First-principles data

We ran r2SCAN+rVV10 with HSE06 band edges on single-layer WS2 supported on Al(110) (remark: this method failed a lab check: a barrier's change between two contacts, against spectra) and found that its E_c − E_F at the interface is 0.333 eV and its E_F − E_v at the interface is 1.73 eV. We ran r2SCAN+rVV10 with HSE06 band edges on the face-centered cubic Al(100)/cubic Cu3NbSe4(100) contact (remark: this method failed a lab check: a barrier's change between two metals on one substrate) and found that its E_c − E_F at the interface is 0.570 eV and its E_F − E_v at the interface is 1.58 eV. We ran r2SCAN+rVV10 with HSE06 band edges on the orthorhombic Cu2SnTe3(010)/orthorhombic CaSO4(100) contact (remark: this method failed a lab check: a barrier's change between two metals on one substrate) and found that its E_c − E_F at the interface is 3.95 eV and its E_F − E_v at the interface is 4.27 eV. We ran r2SCAN+rVV10 with HSE06 band edges on the tetragonal CoSn2(101)/rhombohedral LaAlO3(11-20) contact, coincidence cell 3 (remark: this method failed a lab check: a barrier's change between two metals on one substrate) and found that its E_c − E_F at the interface is 1.72 eV and its E_F − E_v at the interface is 3.52 eV. When the cubic CoSi(100)/TiO2(100) (P42/mnm) contact is calculated with r2SCAN+rVV10 with HSE06 band edges (remark: this method failed a lab check: a barrier's change between two metals on one substrate), the E_c − E_F at the interface is 0.456 eV and the E_F − E_v at the interface is 2.92 eV. We ran r2SCAN+rVV10 with HSE06 band edges on the Cr(110)/La2O3(0001) interface and found that its E_c − E_F at the interface is 0.828 eV. When the MgCu2-type YPt2(110)/trigonal Mg3Nb6O11(11-20) contact is calculated with r2SCAN+rVV10 with HSE06 band edges (remark: this method failed a lab check: a barrier's change between two metals on one substrate), the E_c − E_F at the interface is 0.778 eV and the E_F − E_v at the interface is 0.403 eV. We ran r2SCAN+rVV10 with HSE06 band edges on the NiAl(110)/YF3(001) interface and found that its E_c − E_F at the interface is 3.89 eV. We ran r2SCAN with HSE06 band edges on a Tm contact to GaSb(110) (remark: this method failed a lab check: a barrier's change between two contacts on one III–V crystal; this method failed a lab check: a barrier's change between two nitrides or other such compounds on Si or Ge; 4f levels left out) and found that its E_c − E_F at the interface is 0.203 eV and its E_F − E_v at the interface is 0.335 eV. When the cubic ThN(100)/C-type Lu2Si2O7(110) contact is calculated with r2SCAN+rVV10 with HSE06 band edges (remark: this method failed a lab check: a barrier's change between two metals on one substrate), the E_c − E_F at the interface is 1.15 eV and the E_F − E_v at the interface is 5.57 eV. We ran r2SCAN with HSE06 band edges on a ZrSi contact to BAs(001) (remark: this method failed a lab check: a barrier's change between two contacts on one III–V crystal; this method failed a lab check: a barrier's change between two nitrides or other such compounds on Si or Ge) and found that its E_c − E_F at the interface is 1.15 eV and its E_F − E_v at the interface is 0.608 eV. When the Ir(111)/LaPO4(001) interface is calculated with r2SCAN+rVV10 with HSE06 band edges, the E_c − E_F at the interface is 3.80 eV. When a Mg contact to CdS(10-10) is calculated with r2SCAN with HSE06 band edges (remark: this method failed a lab check: a barrier's change between two contacts on one III–V crystal; this method failed a lab check: a barrier's change between two nitrides or other such compounds on Si or Ge), the E_c − E_F at the interface is -0.109 eV and the E_F − E_v at the interface is 2.27 eV. When a NiSb contact to InP(100) is calculated with r2SCAN with HSE06 band edges (remark: this method failed a lab check: a barrier's change between two contacts on one III–V crystal; this method failed a lab check: a barrier's change between two nitrides or other such compounds on Si or Ge), the E_c − E_F at the interface is 0.349 eV and the E_F − E_v at the interface is 0.988 eV. When the face-centered cubic Pb(100)/cubic KZnF3(100) contact, coincidence cell 2 is calculated with r2SCAN+rVV10 with HSE06 band edges (remark: this method failed a lab check: a barrier's change between two metals on one substrate), the E_c − E_F at the interface is 2.17 eV and the E_F − E_v at the interface is 4.21 eV. When a Sb contact to InAs(110) is calculated with r2SCAN with HSE06 band edges (remark: this method failed a lab check: a barrier's change between two contacts on one III–V crystal; this method failed a lab check: a barrier's change between two nitrides or other such compounds on Si or Ge), the E_c − E_F at the interface is -0.538 eV and the E_F − E_v at the interface is 0.787 eV. We ran r2SCAN with hybrid band edges on amorphous Al0.6B0.4O0.6N0.6 on GaN (remark: a learned potential made the glass; this method failed a lab check: barrier for electrons) and found that its conduction band discontinuity (insulator relative to the semiconductor) is 2.62 eV. When P6/mmm NbB2(10-11) on C2/m Al2O3(100) is calculated with r2SCAN+rVV10 with HSE06 band edges (remark: this method failed a lab check: a barrier's change between two metals on one substrate), the E_c − E_F at the interface is 2.39 eV and the E_F − E_v at the interface is 4.25 eV. When the Fe(110)/NaTaO3(001) interface is calculated with r2SCAN+rVV10 with HSE06 band edges, the E_c − E_F at the interface is 0.208 eV. We ran r2SCAN+rVV10 with HSE06 band edges on the tetragonal TaP(001)/cubic Ag2O(100) contact (remark: this method failed a lab check: a barrier's change between two metals on one substrate) and found that its E_c − E_F at the interface is -0.0654 eV and its E_F − E_v at the interface is 1.10 eV. We ran r2SCAN+rVV10 with HSE06 band edges on Im-3m Cr(111) on P-3m1 CaZn2P2(0001) (remark: this method failed a lab check: a barrier's change between two metals on one substrate) and found that its E_c − E_F at the interface is 0.493 eV and its E_F − E_v at the interface is 1.00 eV. When Fm-3m Fe3Si(111) on P63mc InN(10-10) is calculated with r2SCAN+rVV10 with HSE06 band edges (remark: this method failed a lab check: a barrier's change between two metals on one substrate), the E_c − E_F at the interface is -0.796 eV and the E_F − E_v at the interface is 1.48 eV. We ran r2SCAN+rVV10 with HSE06 band edges on the Rh(111)/MgO(001) interface and found that its E_c − E_F at the interface is 3.85 eV. We ran r2SCAN+rVV10 with HSE06 band edges on the 3C-Ag(111)/tetragonal Ba2CaWO6(101) contact, coincidence cell 3 (remark: this method failed a lab check: a barrier's change between two metals on one substrate) and found that its E_c − E_F at the interface is 1.90 eV and its E_F − E_v at the interface is 2.34 eV. We ran r2SCAN+rVV10 with HSE06 band edges on Fm-3m Ag(100) on P-1 Nb2Se9(001) (remark: this method failed a lab check: a barrier's change between two metals on one substrate) and found that its E_c − E_F at the interface is 0.944 eV and its E_F − E_v at the interface is 0.544 eV. When the hexagonal La(0001)/cubic PbF2(111) contact is calculated with r2SCAN+rVV10 with HSE06 band edges (remark: this method failed a lab check: a barrier's change between two metals on one substrate), the E_c − E_F at the interface is 1.69 eV and the E_F − E_v at the interface is 3.73 eV. When the hexagonal ScB2(0001)/cubic SrN2O6(111) contact is calculated with r2SCAN+rVV10 with HSE06 band edges (remark: this method failed a lab check: a barrier's change between two metals on one substrate), the E_c − E_F at the interface is 1.29 eV and the E_F − E_v at the interface is 4.49 eV. When the cubic LaMg(100)/tetragonal Ba4As2O(001) contact is calculated with r2SCAN+rVV10 with HSE06 band edges (remark: this method failed a lab check: a barrier's change between two metals on one substrate), the E_c − E_F at the interface is -0.335 eV and the E_F − E_v at the interface is 1.47 eV. We ran r2SCAN+rVV10 with HSE06 band edges on monolayer arsenene on ZrN(100) (remark: the sheet didn't stay whole; this method failed a lab check: a barrier's change between two contacts, against spectra) and found that its E_c − E_F at the interface is 0.337 eV and its E_F − E_v at the interface is 1.77 eV. When the fcc Cu(110)/hexagonal MnTe(10-12) contact is calculated with r2SCAN+rVV10 with HSE06 band edges (remark: this method failed a lab check: a barrier's change between two metals on one substrate), the E_c − E_F at the interface is 0.588 eV and the E_F − E_v at the interface is 0.477 eV. When Fm-3m TaC(100) on Pca21 ZrO2(100) is calculated with r2SCAN+rVV10 with HSE06 band edges (remark: this method failed a lab check: a barrier's change between two metals on one substrate), the E_c − E_F at the interface is 1.34 eV and the E_F − E_v at the interface is 4.16 eV. We ran r2SCAN+rVV10 with HSE06 band edges on P6/mmm YGa2(11-20) on Immm Na2PtO2(001) (remark: this method failed a lab check: a barrier's change between two metals on one substrate) and found that its E_c − E_F at the interface is 2.09 eV and its E_F − E_v at the interface is 1.10 eV.